DFT results

P21/c monoclinic phase of HfO2 with Sc dopants at 6.25% of cation sites and charge-neutralizing O vacancies at 1.56% of sites, epitaxially strained to the (001) plane of the polar phase at -1% biaxial strain, in its own lowest-energy orientation, single Hf30Sc2O63 SQS; r²SCAN+rVV10; density ρ 9.957 g/cm3; effective frequency of the polar phonons 358 1/cm
wurtzite Al0.75Sc0.25N with substitutional Si (2.08% of cations) and substitutional C (2.08% of anions), relaxed lattice parameters and positions (zero stress), one Al35Sc12SiCN47 SQS, no configurational averaging; r²SCAN+rVV10; density ρ 3.365 g/cm3; effective polar phonon wavenumber perpendicular to c 627 1/cm; effective polar optical phonon frequency parallel to the c axis 516 1/cm
polar orthorhombic (Pca21) HfO2 with Al on 3.12% of the cation sites and Nb on 3.12% of the cation sites, relaxed lattice parameters and positions (zero stress), one Hf30AlNbO64 SQS, no configurational averaging; r²SCAN+rVV10; density ρ 10.248 g/cm3; effective frequency of the polar phonons 307 1/cm
monoclinic P21/c HfO2 doped with 6.25% Ti on the cation sites, epitaxially strained to the (001) plane of the polar phase at -2% biaxial strain, in its own lowest-energy orientation, single Hf30Ti2O64 SQS; r²SCAN+rVV10; density ρ 10.186 g/cm3; effective frequency of the polar phonons 359 1/cm
P21/c-phase ZrO2 with 6.25% of the cation sites taken by Al and 3.12% of the anion sites taken by F, relaxed lattice parameters and positions (zero stress), one Zr30Al2O62F2 SQS, no configurational averaging; r²SCAN+rVV10; density ρ 5.688 g/cm3; effective frequency of the polar phonons 346 1/cm
NiAl (Pm-3m), randomly placed Al vacancies, 11.8 per 100 lattice sites, or 24% of the Al sites; DFT (PBEsol) (remark: many defects may have changed form on relaxing; not fully relaxed); density ρ 6.08 g/cm3; volume dilatation referred to a perfect lattice of as many sites (uncertain by no less than 0.5 percentage points) -7.1 %
P21/c monoclinic phase of ZrO2 with Be dopants at 3.12% of cation sites and charge-neutralizing O vacancies at 1.56% of sites, relaxed lattice parameters and positions (zero stress), one Zr31BeO63 SQS, no configurational averaging; r²SCAN+rVV10; density ρ 5.696 g/cm3; effective frequency of the polar phonons 351 1/cm
a-SiO2 after densification, for a set of 5 structural models, each with 120 atoms; r²SCAN+rVV10 (remark: the glass is a bond-switching model); density 2.55 g/cm³
wurtzite-structure GaN with 8.33% of its cation sites occupied by Sc, (0001) epitaxial film, -2% biaxial strain, alloy modeled by one Ga44Sc4N48 SQS; r²SCAN+rVV10; density ρ 6.044 g/cm3; effective polar phonon wavenumber perpendicular to c 577 1/cm; effective polar optical phonon frequency parallel to the c axis 545 1/cm
tetragonal (P42/nmc) ZrO2 with Mo on 12.5% of the cation sites and compensating vacancies on 6.25% of the cation sites, stress-free, one quasi-random Zr26Mo4O64 cell; r²SCAN+rVV10 (remark: the tetragonal cell is distorted, and is tetragonal only on average); density ρ 5.811 g/cm3; effective frequency of the polar phonons 258 1/cm
tetragonal-phase Hf0.5Zr0.5O2 (P42/nmc) with substitutional nitrogen on 3.12% of the anion sublattice and 1.56% of oxygen sites left empty as compensating vacancies, epitaxially strained to the (001) plane of the polar phase at 0% biaxial strain, in its own lowest-energy orientation, single Hf16Zr16O61N2 SQS; r²SCAN+rVV10 (remark: the tetragonal cell is distorted, and is tetragonal only on average); density ρ 8.215 g/cm3; effective frequency of the polar phonons 201 1/cm
wurtzite Al0.67Sc0.33N with Y on 16.7% of the cation sites, (0001) film at -3% biaxial strain, one quasi-random Al24Sc16Y8N48 cell; r²SCAN+rVV10; density ρ 3.858 g/cm3; effective polar phonon wavenumber perpendicular to c 568 1/cm; effective polar optical phonon frequency parallel to the c axis 471 1/cm